| Compound | Space group | System | Method | Remark | Result |
|---|---|---|---|---|---|
| bare Cu(111) versus amorphous SiO2 with 4.1 OH per nm² | - | initial uptake of trimethylaluminium after the inhibitor (dimethylamino)trimethylsilane (100 Pa; a layer with a one-molecule gap in each cell wherever it stays), precursor at 10 Pa | transition-state theory on rev-vdW-DF2//r2SCAN+rVV10 (no better than guessing on published processes) | this method missed its lab check on sticking probabilities; first steps on ideal surfaces, not a film's selectivity; one patch of a glass that a learned potential made; the limits are for a further step that takes 1 s or no time; the slab has a lower form; this approach missed its lab check on selectivity; uptake on Cu(111) may be too high; uptake on SiO2 is rough | lower limit of log10 of the uptake rate on Cu(111) over that on SiO2 (150 °C) -2.4; lower limit of log10 of the uptake rate on Cu(111) over that on SiO2 (250 °C) -1.7; upper limit of log10 of the uptake rate on Cu(111) over that on SiO2 (150 °C) 5.2; upper limit of log10 of the uptake rate on Cu(111) over that on SiO2 (250 °C) 5.2 |
| Al_W defect in a free-standing 2H-WS2 monolayer | - | - | hybrid DFT (HSE06) | such values missed their lab check | transition level above valence band (0/-1) 1.26 eV; transition level below conduction band (0/-1) 1.10 eV; transition level relative to the vacuum level (0/-1) -4.86 eV; transition level above valence band (-1/-2) 2.24 eV; transition level below conduction band (-1/-2) 0.12 eV; transition level relative to the vacuum level (-1/-2) -3.88 eV |
| bare GaN(11-20) | - | reaction GaH(g) → GaH* (adsorption of a growth species), calculated in a cell of 1.14 square nanometers | rev-vdW-DF2//r2SCAN+rVV10 | not checked against measurements | adsorption energy (negative if bound) -2.48 eV |
| gas-phase EI fragmentation pathway SiCl(NH2)2 + e⁻ → Si(NH2)2 + Cl⁺ + 2e⁻ | - | - | PBE0-D3(BJ)//ωB97X-D3(BJ) | not checked against measurements | thermochemical threshold energy at 0 K 15.89 eV |
| interstitial chlorine in amorphous indium gallium zinc oxide (In:Ga:Zn = 5:1:3) | - | at a site where it rests at charge -1 as a chloride ion, with Cl bonded to Zn at 2.24 Å, Zn at 2.62 Å, In at 2.64 Å, Fermi level at the conduction band minimum, against ½Cl2 | hybrid DFT (HSE06) | a learned potential made the glass; not checked against measurements; one site in one model; includes a lasting rearrangement of the glass | formation energy (charge -1) -0.62 eV |
| H-covered Si(001)-2×1, with its top two layers of Ge | - | reaction H* + H* → H2(g) (recombinative desorption) at neighbouring atoms of two dimers in one row (Ge-H and Ge-H), cell cross-section 2.36 nm² parallel to the surface | RPBE//r2SCAN+rVV10 | not checked against measurements | reaction energy (to the separated products) 1.15 eV; reaction energy (to the adsorbed products, before desorption) 1.37 eV; desorption energy of the gaseous product -0.23 eV |
| Gd-doped tetragonal (P42/nmc) Hf0.5Zr0.5O2 with Gd on 6.25% of cation sites and compensating vacancies on 1.56% of O sites | - | polar-phase (111) in-plane lattice, ε_∥ = -3%, this phase in its lowest-energy epitaxial orientation, single quasirandom Hf15Zr15Gd2O63 supercell | DFT-PBEsol | the same calculation in r2SCAN+rVV10 missed its lab check; the tetragonal cell is distorted, and is tetragonal only on average | mean static permittivity (at fixed strain) 27.1; static permittivity normal to the film (at fixed strain, with its fourfold axis at about 55° to the film's normal) 26.4; lowest principal static permittivity (at fixed strain) 20.1; middle principal static permittivity (at fixed strain) 26.5; highest principal static permittivity (at fixed strain) 34.8 |
| Al11La3 | Immm, #71 | r2SCAN-relaxed structure, a < b < c | PBEsol + Boltzmann transport with a constant mean free path | not checked against measurements | transverse orbital magnetoresistance Δρ/ρ (averaged over three axes, with field times mean free path at 100 T nm) 7.0 %; transverse orbital magnetoresistance Δρ/ρ (averaged over three axes, with field times mean free path at 1000 T nm) 110 %; longitudinal orbital magnetoresistance Δρ/ρ (averaged over three axes, with field times mean free path at 100 T nm) 3.8 %; longitudinal orbital magnetoresistance Δρ/ρ (averaged over three axes, with field times mean free path at 1000 T nm) 40 % |